{"compound": "Mg2Cd4S3Se3", "space_group": "P3m1, #156", "system": "-1% (0001) biaxial strain", "method": "PET-MAD-S 1.6 (machine-learned potential)", "strain energy Es [meV per atom]": 1.412, "average in-plane normal stress (+ tensile, − compressive) [GPa]": -0.878}
{"compound": "LiZrPtIn", "space_group": "F-43m, #216", "system": "-1% (001) biaxial strain", "method": "PBEsol", "strain energy Es [meV per atom]": 1.914, "average in-plane normal stress (+ tensile, − compressive) [GPa]": -1.772}
{"compound": "SrBi2O4", "space_group": "R-3m, #166", "system": "+4.5% uniaxial deformation along [11-20]", "method": "rVV10", "strain energy Es [meV per atom]": 4.611, "stress along the uniaxial loading direction (positive for tension) [GPa]": 1.661}
{"compound": "γ-Si3N4", "system": "+2% (111) biaxial strain", "method": "r2SCAN", "strain energy Es [meV per atom]": 17.00, "average in-plane normal stress (+ tensile, − compressive) [GPa]": 15.86}
{"compound": "ScGaN2", "space_group": "R-3m, #166", "system": "+1.6% uniaxial deformation along [11-20]", "method": "r2SCAN", "strain energy Es [meV per atom]": 2.267, "stress along the uniaxial loading direction (positive for tension) [GPa]": 4.404}
{"compound": "GaAl3BP5", "space_group": "R3m", "system": "-2% biaxial strain in the (0001) plane", "method": "r2SCAN+rVV10", "strain energy Es [meV per atom]": 9.994, "average in-plane normal stress (+ tensile, − compressive) [GPa]": -4.410}
{"compound": "NaSr2LaSe4", "space_group": "P2/m, #10", "system": "-1.5% biaxial (001) strain at constant perpendicular cell length", "method": "vdW-DF", "strain energy Es [meV per atom]": 4.043, "average in-plane normal stress (+ tensile, − compressive) [GPa]": -1.433}
{"compound": "In4AlPAs4", "space_group": "R3m, #160", "system": "-3% uniaxial deformation along [11-20]", "method": "PBEsol", "strain energy Es [meV per atom]": 6.287, "stress along the uniaxial loading direction (positive for tension) [GPa]": -2.546}
{"compound": "MgBiO3", "space_group": "R-3, #148", "system": "+1% (10-10) biaxial strain", "method": "r2SCAN", "strain energy Es [meV per atom]": 2.037, "average in-plane normal stress (+ tensile, − compressive) [GPa]": 2.402}
{"compound": "Sr2Ca2Bi2S", "space_group": "I4/mmm, #139", "system": "-3% uniaxial deformation along [001]", "method": "PET-MAD-S 1.6 (machine-learned potential)", "strain energy Es [meV per atom]": 8.619, "stress along the uniaxial loading direction (positive for tension) [GPa]": -2.745}
{"compound": "Li4CuNBrCl", "space_group": "Imm2, #44", "system": "+1% (010) biaxial strain", "method": "WC", "strain energy Es [meV per atom]": 1.140, "average in-plane normal stress (+ tensile, − compressive) [GPa]": 1.101}
{"compound": "Si7C", "space_group": "Pmm2, #25", "system": "[010] axis strained by +2.4%, remaining dimensions unchanged", "method": "Tersoff (force field)", "strain energy Es [meV per atom]": 6.357, "stress along the uniaxial loading direction (positive for tension) [GPa]": 4.932}
{"compound": "FeCo4Mn", "space_group": "P6/mmm, #191", "system": "-1.2% uniaxial deformation along [0001]", "method": "MEAM (force field)", "strain energy Es [meV per atom]": 1.468, "stress along the uniaxial loading direction (positive for tension) [GPa]": -3.518}
{"compound": "MnP-type NiGe", "system": "+1.5% uniaxial deformation along [010]", "method": "r2SCAN", "remark": "doubtful", "strain energy Es [meV per atom]": 0.846}
{"compound": "orthorhombic LaScO3", "space_group": "Pnma", "system": "+2.4% uniaxial strain along [010], other dimensions held", "method": "r2SCAN", "strain energy Es [meV per atom]": 6.012, "stress along the uniaxial loading direction (positive for tension) [GPa]": 5.782}
{"compound": "PdNiGe", "space_group": "P4/nmm", "system": "+1% uniaxial strain along [001], other dimensions held", "method": "SevenNet-l3i5 (machine-learned potential)", "strain energy Es [meV per atom]": 1.126, "stress along the uniaxial loading direction (positive for tension) [GPa]": 2.543}